Calculated properties

Within r2SCAN+rVV10, silver copper indium selenide (AgCuIn2Se4) [I-42m, #121] is found to have a rms displacement along one axis at 298 K (Ag) of 0.186 Å, a rms displacement along one axis at 298 K (Cu) of 0.154 Å, a rms displacement along one axis at 298 K (In) of 0.121 Å and a rms displacement along one axis at 298 K (Se) of 0.123 Å. Within r2SCAN+rVV10, barium phosphide (BaP3) [P21/c, #14] is found to have a rms displacement along one axis at 298 K (Ba) of 0.111 Å and a rms displacement along one axis at 298 K (P) of 0.102 Å. iron titanium telluride (FeTiTe) [F-43m, #216] was studied in r2SCAN, where its rms displacement along one axis at 298 K (Fe) equals 0.061 Å, its rms displacement along one axis at 298 K (Ti) equals 0.066 Å and its rms displacement along one axis at 298 K (Te) equals 0.059 Å. Within r2SCAN, intermetallic CaZn [Cmcm, #63] is found to have a rms displacement along one axis at 298 K (Ca) of 0.124 Å and a rms displacement along one axis at 298 K (Zn) of 0.128 Å. Within r2SCAN, Zn2As2O7 [C2/c] is found to have a rms displacement along one axis at 298 K (Zn) of 0.093 Å, a rms displacement along one axis at 298 K (As) of 0.079 Å and a rms displacement along one axis at 298 K (O) of 0.112 Å. Within r2SCAN+rVV10, Mg2Al2Te2Se3 [P-3m1, #164] is found to have a rms displacement along one axis at 298 K (Mg) of 0.127 Å, a rms displacement along one axis at 298 K (Al) of 0.113 Å, a rms displacement along one axis at 298 K (Te) of 0.111 Å and a rms displacement along one axis at 298 K (Se) of 0.113 Å. IrAs3 [Im-3] was studied in r2SCAN, where its rms displacement along one axis at 298 K (Ir) equals 0.051 Å and its rms displacement along one axis at 298 K (As) equals 0.061 Å. Within r2SCAN, Zr3ON [R-3] is found to have a rms displacement along one axis at 298 K (Zr) of 0.056 Å, a rms displacement along one axis at 298 K (O) of 0.070 Å and a rms displacement along one axis at 298 K (N) of 0.064 Å. strontium aluminum germanide (Sr3Al2Ge2) [Immm, #71] was studied in r2SCAN, where its rms displacement along one axis at 298 K (Sr) equals 0.102 Å, its rms displacement along one axis at 298 K (Al) equals 0.100 Å and its rms displacement along one axis at 298 K (Ge) equals 0.099 Å. Within r2SCAN, L10 FePd [P4/mmm] is found to have a rms displacement along one axis at 298 K (Fe) of 0.079 Å and a rms displacement along one axis at 298 K (Pd) of 0.071 Å. Within r2SCAN, ordered AgGa0.5Al0.5S2 [I-4, #82] is found to have a rms displacement along one axis at 298 K (Ag) of 0.166 Å, a rms displacement along one axis at 298 K (Ga) of 0.104 Å, a rms displacement along one axis at 298 K (Al) of 0.101 Å and a rms displacement along one axis at 298 K (S) of 0.112 Å. KTlO [C2/m] was studied in r2SCAN+rVV10, where its rms displacement along one axis at 298 K (K) equals 0.133 Å, its rms displacement along one axis at 298 K (Tl) equals 0.121 Å and its rms displacement along one axis at 298 K (O) equals 0.127 Å. calcium indium phosphide (CaIn2P2) [R-3m, #166] was studied in r2SCAN+rVV10, where its rms displacement along one axis at 298 K (Ca) equals 0.098 Å, its rms displacement along one axis at 298 K (In) equals 0.095 Å and its rms displacement along one axis at 298 K (P) equals 0.088 Å. platinum silicide (PtSi2) [Pnnm, #58] was studied in r2SCAN, where its rms displacement along one axis at 298 K (Pt) equals 0.064 Å and its rms displacement along one axis at 298 K (Si) equals 0.075 Å. Within r2SCAN, In(SeO3)F [P-1, #2] is found to have a rms displacement along one axis at 298 K (In) of 0.085 Å, a rms displacement along one axis at 298 K (Se) of 0.093 Å, a rms displacement along one axis at 298 K (O) of 0.119 Å and a rms displacement along one axis at 298 K (F) of 0.132 Å. Within r2SCAN+U, spinel ZnFe2O4 [Fd-3m, #227] is found to have a rms displacement along one axis at 298 K (Zn) of 0.073 Å, a rms displacement along one axis at 298 K (Fe) of 0.068 Å and a rms displacement along one axis at 298 K (O) of 0.071 Å. Sr3GeO [Pnma, #62] was studied in r2SCAN+rVV10, where its rms displacement along one axis at 298 K (Sr) equals 0.110 Å, its rms displacement along one axis at 298 K (Ge) equals 0.108 Å and its rms displacement along one axis at 298 K (O) equals 0.091 Å. Within r2SCAN, potassium palladium hydride (K2PdH4) [I4/mmm, #139] is found to have a rms displacement along one axis at 298 K (K) of 0.165 Å, a rms displacement along one axis at 298 K (Pd) of 0.137 Å and a rms displacement along one axis at 298 K (H) of 0.208 Å. DyCrTeO6 [P-31c, #163] was studied in r2SCAN+U, where its rms displacement along one axis at 298 K (Dy) equals 0.066 Å, its rms displacement along one axis at 298 K (Cr) equals 0.059 Å, its rms displacement along one axis at 298 K (Te) equals 0.053 Å and its rms displacement along one axis at 298 K (O) equals 0.075 Å. Within r2SCAN, Ag2TeO5 [Cc, #9] is found to have a rms displacement along one axis at 298 K (Ag) of 0.107 Å, a rms displacement along one axis at 298 K (Te) of 0.072 Å and a rms displacement along one axis at 298 K (O) of 0.112 Å. Na2BeGeO4 [P21/c, #14] was studied in r2SCAN, where its rms displacement along one axis at 298 K (Na) equals 0.111 Å, its rms displacement along one axis at 298 K (Be) equals 0.079 Å, its rms displacement along one axis at 298 K (Ge) equals 0.067 Å and its rms displacement along one axis at 298 K (O) equals 0.088 Å. Within r2SCAN+U, hafnium molybdenum oxide (HfMoO4) [C2/m, #12] is found to have a rms displacement along one axis at 298 K (Hf) of 0.062 Å, a rms displacement along one axis at 298 K (Mo) of 0.054 Å and a rms displacement along one axis at 298 K (O) of 0.074 Å. Within r2SCAN+rVV10, intermetallic KMgBi [P4/nmm, #129] is found to have a rms displacement along one axis at 298 K (K) of 0.152 Å, a rms displacement along one axis at 298 K (Mg) of 0.124 Å and a rms displacement along one axis at 298 K (Bi) of 0.115 Å. Within r2SCAN, Gd(SeO3)Cl [Pnma, #62] is found to have a rms displacement along one axis at 298 K (Gd) of 0.094 Å, a rms displacement along one axis at 298 K (Se) of 0.103 Å, a rms displacement along one axis at 298 K (Cl) of 0.161 Å and a rms displacement along one axis at 298 K (O) of 0.132 Å.